Simulation summary

We ran r²SCAN on HfTi3O8 (space group Pmmm) (-0.8% uniaxial strain along [010]) and found that its calculated band-gap energy is 2.22 eV.
We ran PBEsol on AgPO3 (space group R-3c) and found that its calculated band-gap energy is 0.00 eV.
We ran PBE0@PBE on GaY2N3 (space group P3m1) and found that its calculated band-gap energy is 2.60 eV.
When LaYLu2O6 (space group Pm) is calculated with HSE06, the calculated band-gap energy is 5.06 eV.
We ran PBEsol on Mn2SSe (space group P3m1) (remark: not the ground state) and found that its calculated band-gap energy is 0.00 eV.
When Ba4Ti3O10 (space group Cmce) (9 GPa) is calculated with LDA, the calculated band-gap energy is 1.80 eV.
We ran HSE03 on Sc4AlN5 (space group Immm) (under biaxial strain of +1.5% in the (001) plane) and found that its calculated band-gap energy is 1.10 eV.
We ran r²SCAN on Ti8Mo4CN3 (space group P-3m1) and found that its calculated band-gap energy is 0.00 eV.
We ran HSE06@PBE on B2NAs (space group Cmm2) and found that its calculated band-gap energy is 1.13 eV.
We ran PBE on InGa2Sb2As (space group P3m1) (+1% biaxial strain in the (11-20) plane) and found that its calculated band-gap energy is 0.00 eV.
When GaAl3PSbAs2 (space group Amm2) is calculated with HSE06@PBE, the calculated band-gap energy is 1.31 eV.
When SrPbZr2O6 (space group I-42m) is calculated with PBE0@PBE, the calculated band-gap energy is 5.45 eV.
We ran PBE0 on MgZnSc4O8 (space group F-43m) (uniaxially strained by +1.2% along [001]) and found that its calculated band-gap energy is 6.09 eV.
When fluorite CdF2 (space group Fm-3m) (+2.4% biaxial strain in the (111) plane) is calculated with r²SCAN, the calculated band-gap energy is 3.39 eV. Experimentally, unstrained CdF2 (Fm-3m) has a band gap of 8.0 eV (approximate).
We ran HSE03 on La2ScAlO6 (space group R-3) (uniaxially strained by +1% along [1-100]) and found that its calculated band-gap energy is 5.24 eV.
When CsCl-type CsI is calculated with vdW-DF-C09, the calculated band-gap energy is 4.08 eV. As measured, it has a band gap of 6.1 eV (300 K, Tl-activated scintillator).